Ge [P43212], (001) surface, 7.1 Å film, hydrogen-capped
functional: PET-OMat-S (machine-learned potential)
γ (relative to bulk and molecular H₂): 0.361 J m⁻²